compound  space group  system  functional  remark  calculated band-gap energy [eV]
Mn2Co3Au3  Pmmm  -  HISS  doubtful: it relaxed to a cell whose proportions differ from the given one's by over 8%  0.00
Sc2C3N6  R-3c  at 2.5 GPa  M06-HF  -  10.63